DFT results

| compound | symmetry | system | method | remark | result |
|---|---|---|---|---|---|
| Sc6PtAuIn4 | I4/mmm | - | r2SCAN+rVV10+SOC | - | density of states N(E) averaged over approximately EF ± 0.4 eV 0.681 states/eV per atom |
| ordered ReSTe0.75Se0.25 | R3m | +0.5% biaxial strain in the (0001) plane | DFT (PBEsol) | - | density of states N(E) averaged over approximately EF ± 0.4 eV 0.148 states/eV per atom; ΔE vs. the undeformed cell 0.566 meV/atom; avg. in-plane stress (+ = tension) 0.881 GPa |
| SrGa4 | Fmmm | - | HSE12s | doubtful | density of states N(E) averaged over approximately EF ± 0.4 eV 0.180 states/eV per atom |
| Ruddlesden-Popper Sr3Fe2O6 | I4/mmm | - | DFT (r2SCAN) | not the ground state | density of states N(E) averaged over approximately EF ± 0.4 eV 0.165 states/eV per atom; spin polarization near the Fermi level -50.40 %; maximum spin magnetic moment on a single atom 3.730 μ_B |
| Hf2TiRh9 | P-3m1 | - | rev-vdW-DF2 | - | density of states N(E) averaged over approximately EF ± 0.4 eV 0.907 states/eV per atom |
| Ti2TaAlC2 | P63mc | - | rev-vdW-DF2 | - | density of states N(E) averaged over approximately EF ± 0.4 eV 0.335 states/eV per atom |
| Lu3S4 | C2/m | - | HSE12s | - | density of states N(E) averaged over approximately EF ± 0.4 eV 0.204 states/eV per atom |
| WPt | P-1 | - | DFT (LDA) | - | density of states N(E) averaged over approximately EF ± 0.4 eV 0.571 states/eV per atom; direction-averaged Drude plasma frequency 5.843 eV; ⟨ρλ⟩ (orientational average) 9.100 10⁻¹⁶ Ω m² |